We ran MACE-MPA-0 (machine-learned potential) on intermetallic Sr₂Au (Pnnm) and found that its lowest ω_opt(Γ) (< 0 if imaginary) is 39.76 cm-1.
We ran r²SCAN on Cd3 Hg1 S2 Se2 (R3m) and found that its lowest ω_opt(Γ) (< 0 if imaginary) is 20.86 cm-1.